Simulation summary

## Cs2NaErF6 in I4/mmm, K substituting for Cs, 1 in 6
DFT-PBEsol results
remark: not the ground state
lattice parameter a: 6.333 Å
c: 8.958 Å
average nearest-neighbor distance at the 12-coordinate dopant site: 3.127 Å
volumetric strain based on volume per atom: -1.200 %

## Al3Nb2TaW6 in Immm, no. 71
PET-OMAD-S (machine-learned potential) results
remark: doubtful: it relaxed to a cell whose proportions differ from the given one's by over 8%
enthalpy of formation: 0.15 eV atom⁻¹

## Ta2N in P-31m, (11-20) surface, 7.9 Å film
DFT-PBEsol results
average DOS within approximately ±0.2 eV of the Fermi level: 0.555 states/eV per atom

## (110)-oriented Ti2ZnZr3 surface in P4/mmm, no. 123, slab thickness = 8.6 Å
DFT-r2SCAN results
specific surface energy: 1.62 J/m2